Calculated properties

formula	system	theory	remark	result
OSiO on Ru(101̄5)	-	rev-vdW-DF2	this method missed its lab check	energy of formation from H₂O(g), SiH₄(g) and H₂(g) -3.34 eV
Co(CO)3 adsorbed on Si-terminated CoSi2(111) precovered with 2.7 O per nm²	1.12 nm² cell	optB88-vdW//rev-vdW-DF2	the same calculation in rev-vdW-DF2 missed its lab check on clean surfaces; the surface itself rearranges	energy of formation from Co(s), CH₄(g), H₂O(g) and H₂(g) 3.84 eV
O interstitial in amorphous In-Ga-Zn-O (In:Ga:Zn = 3:2:1)	incorporated as peroxide when the defect charge is 0, one O forming bonds of 2.10 and 2.12 Å to In, the other of 2.18 Å to Zn and 2.21 Å to In, Fermi level at the CB minimum, chemical potential set by ½O₂	DD-PBE0	a learned potential made the glass; not checked against measurements, and a related check on crystals missed; a single hole may be bound too weakly; one site in one model; a lower form of another sort isn't counted	charged-state formation energy (q = -1) 0.06 eV
COH on the Ni/Si-terminated (111) surface of NiSi	-	optB88-vdW//rev-vdW-DF2	the same calculation in rev-vdW-DF2 missed its lab check	energy of formation from CH₄(g), H₂O(g) and H₂(g) 2.03 eV
COH adsorbed on Si-terminated C49-TiSi2(021) (axes a < c < b)	-	optB88-vdW//rev-vdW-DF2	the same calculation in rev-vdW-DF2 missed its lab check	energy of formation from CH₄(g), H₂O(g) and H₂(g) 1.88 eV
Ru(CH₃C(CH₂)C(CH₂)CH₂) on the Al-terminated RuAl(100) surface	-	r2SCAN+rVV10//rev-vdW-DF2	the same calculation in rev-vdW-DF2 missed its lab check	formation energy with Ru(s), CH₄(g) and H₂(g) as reference states 6.20 eV
(O₂)_i in a-InGaO (In:Ga = 1:2)	at a void-edge site hosting molecular O₂ (S = 1) at q = 0, neither O coordinated to a metal, E_F = E_C, O₂ gas reference	HSE06 (relaxed in HSE06)	a learned potential made the glass; not checked against measurements, and a related check on crystals missed; without dispersion; one site in one model	charged-state formation energy (q = 0) 1.69 eV; charged-state formation energy (q = -1) 0.53 eV; charged-state formation energy (q = -2) -0.28 eV
BO adsorbed on Al-terminated Al3Ti(110)	-	rev-vdW-DF2	this method missed its lab check	energy of formation from BH₃(g), H₂O(g) and H₂(g) -1.94 eV
CH₃N(C)CH₂CH₂N(C)CH₃ on the Al/Co-terminated (110) surface of CoAl	-	optB88-vdW//rev-vdW-DF2	the same calculation in rev-vdW-DF2 missed its lab check	energy of formation from CH₄(g), NH₃(g) and H₂(g) 5.08 eV
H₂ molecule at an interstitial site in amorphous InGaZnO with an In:Ga:Zn ratio of 1:3:6	void-adjacent sites (mean), Fermi energy at the CB minimum, w.r.t. H₂ gas	HSE06 (relaxed in HSE06)	a learned potential made the glass; not checked against measurements	defect formation energy ΔE_f (charge state 0, H₂ not dissociated) 0.14 eV
F-for-O substitution in amorphous Ga-Zn oxide with 1 Ga to every 5 Zn	O site whose first shell was Zn at 1.96, 2.00, 2.02 and 2.03 Å, electron chemical potential at the CBM, atomic chemical potentials set by ½F₂ and ½O₂	DD-PBE0	a learned potential made the glass; not checked against measurements; one site in one model	charged-state formation energy (q = +1) -0.02 eV
RhO(Me-amd) on Rh(111)	Me-amd: N,N'-dimethylacetamidinate	RPBE//rev-vdW-DF2	the same calculation in rev-vdW-DF2 missed its lab check	ΔE_form, energy zero set by solid Rh and CH₄, NH₃, H₂O and H₂ gases 7.34 eV
cyclo[C(CH₃)(SiH)CHCHCHCH]/PtSi(011), Si-terminated (axes b < a < c)	-	optB88-vdW//rev-vdW-DF2	the same calculation in rev-vdW-DF2 missed its lab check	energy of formation from CH₄(g), SiH₄(g) and H₂(g) 4.79 eV
fluorine interstitial (F_i) in amorphous In-Zn oxide with In:Zn = 1:1	site where it relaxes to a fluoride ion in the -1 charge state, d(F–Zn) = 2.06 Å, d(F–In) = 2.40, 2.46 Å, E_F = E_C, μ_F = ½E(F₂)	HSE	a learned potential made the glass; not checked against measurements; one site in one model	charged-state formation energy (q = -1) -2.78 eV
EtCp adsorbed on Si-terminated IrSi(011) (axes b < a < c)	-	rev-vdW-DF2	this method missed its lab check	formation energy ΔE_f with respect to gaseous CH₄ and H₂ 5.79 eV
(CH₃)₃CN on Si-terminated h-MoSi₂(101̄1)	-	r2SCAN+rVV10//rev-vdW-DF2	the same calculation in rev-vdW-DF2 missed its lab check	energy of formation from CH₄(g), NH₃(g) and H₂(g) 2.06 eV
Ir(CH₂CHCH₂)₂ on Ir(211)	-	r2SCAN+rVV10//rev-vdW-DF2	the same calculation in rev-vdW-DF2 missed its lab check	formation energy with Ir(s), CH₄(g) and H₂(g) as reference states 3.19 eV
CH₂C(CH)NH₂ adsorbed on the Mo/N-terminated (001) surface of β-Mo₂N	-	rev-vdW-DF2	this method missed its lab check; the program warned about an electronic state	energy of formation from CH₄(g), NH₃(g) and H₂(g) 1.36 eV
two H at a single O vacancy site in amorphous In Zn oxide with In and Zn in the atomic ratio 5:1	mean over sites, Fermi level at the conduction band minimum, against ½O₂ and ½H₂	HSE06 (relaxed in HSE06)	a learned potential made the glass; not checked against measurements	charged-state formation energy (q = +2) 1.25 eV; charged-state formation energy (q = 0) 3.59 eV
H/Al₃Sc(111) (Al/Sc termination, N precoverage 14.6 nm⁻²)	supercell area of 1.16 nm²	optB88-vdW//rev-vdW-DF2	the same calculation in rev-vdW-DF2 missed its lab check on clean surfaces; the surface itself rearranges; the layer rearranges into a lower form than its reference; may include a further rebuilding of the surface	formation energy E_f with respect to gaseous H₂ -0.90 eV; ΔE_ads relative to the clean surface (positive = weaker adsorption) -0.47 eV
CCCHCHCHO adsorbed on Cu(111)	-	optB88-vdW//rev-vdW-DF2	the same calculation in rev-vdW-DF2 missed its lab check	energy of formation from CH₄(g), H₂O(g) and H₂(g) 7.78 eV
a-InGaZnO₄ (cooled at 3 K/ps) with interstitial O	at a site where it rests at charge 0 as a peroxide ion, with O bonded to Zn at 1.97 Å, Ga at 2.11 Å, In at 2.29 Å, and O bonded to Zn at 2.08 Å, Zn at 2.14 Å, Fermi level at the conduction band minimum, against ½O2	HSE	a learned potential made the glass; not checked against measurements, and a related check on crystals missed; a single hole may be bound too weakly; one site in one model	charged-state formation energy (q = -1) 0.32 eV
CoH(PF3)2 adsorbed on Co(0001)	-	rev-vdW-DF2	this method missed its lab check; some starts fell apart, so it may be short-lived	energy of formation from Co(s), HF(g), PH₃(g) and H₂(g) -4.74 eV
substitutional F at the O site in amorphous In₂O₃	O site whose first shell was In at 2.05, 2.11, 2.20 and 2.23 Å, electron chemical potential at the CBM, atomic chemical potentials set by ½F₂ and ½O₂	r²SCAN	a learned potential made the glass; not checked against measurements; one site in one model; the ion has left its site, so it's more like an interstitial near a neutral vacancy; in a larger cell the conduction band may take its electrons	charged-state formation energy (q = -1) 0.96 eV
CH₂CH(CH)O on Mo(321)	-	r2SCAN+rVV10//rev-vdW-DF2	the same calculation in rev-vdW-DF2 missed its lab check	energy of formation from CH₄(g), H₂O(g) and H₂(g) 1.56 eV
interstitial O in amorphous Ga2O3	at a site where it rests at charge 0 as a peroxide ion, with O bonded to Ga at 1.95 Å, Ga at 2.10 Å, and O bonded to Ga at 1.93 Å, Ga at 2.01 Å, Fermi level at the conduction band minimum, against ½O2	r²SCAN	a learned potential made the glass; not checked against measurements, and a related check on crystals missed; one site in one model	charged-state formation energy (q = 0) 0.70 eV; charged-state formation energy (q = -2) -2.04 eV
N_O in amorphous In-Ga-Zn-O (In:Ga:Zn = 4:2:3)	O site, original bond lengths Ga–O 1.88 Å, Zn–O 2.05 and 2.06 Å, In–O 2.41 Å, E_F at the CBM, referenced to ½N₂ and ½O₂	DD-PBE0	a learned potential made the glass; not checked against measurements, and a related check on crystals missed; one site in one model	charged-state formation energy (q = +1) 5.91 eV; charged-state formation energy (q = -1) 2.95 eV
AlH(CH3) adsorbed on Al-terminated θ-CuAl2(001) precovered with 2.2 hfac per nm²	1.83 nm² cell, hfac: hexafluoroacetylacetonate	optB88-vdW//rev-vdW-DF2	the same calculation in rev-vdW-DF2 missed its lab check on clean surfaces; the layer rearranges into a lower form than its reference; the search may have missed a lower arrangement of the layer	formation energy using bulk aluminum and the gas-phase CH₄ molecule as references -0.48 eV
F_O in amorphous In-Ga-Zn-O (In:Ga:Zn = 1:1:4)	O site, original bond lengths 1.82 Å (Ga), 1.89 Å (Zn), 1.92 Å (Zn), Fermi energy at the CBM, relative to ½F₂ and ½O₂	HISS	a learned potential made the glass; not checked against measurements; one site in one model	charged-state formation energy (q = +1) -0.19 eV; charged-state formation energy (q = -1) 1.79 eV
AlHBr adsorbed on Al-terminated γ-TiAl(110)	-	optB88-vdW//rev-vdW-DF2	the same calculation in rev-vdW-DF2 missed its lab check; some starts fell apart, so it may be short-lived	formation energy using bulk aluminum and the gas-phase HBr molecule as references -2.18 eV
Ti(CH3CH(CH3)O)3(NH) adsorbed on N/Ti-terminated TiN(100)	-	optB88-vdW//rev-vdW-DF2	the same calculation in rev-vdW-DF2 missed its lab check	ΔE_form, energy zero set by solid Ti and CH₄, H₂O, NH₃ and H₂ gases -1.27 eV
O vacancy near where Al₂O₃ meets the (0001) face of 4H-SiC	2.2 Å into the amorphous Al2O3 from interface 2, the C face, (000-1), of 4H-SiC against Al2O3, at a site bonded to 3 Al, Fermi level at the VBM of 4H-SiC, against O2 molecules	HSE	one site in one model; not checked against measurements	ΔH_f (q = 0) 5.98 eV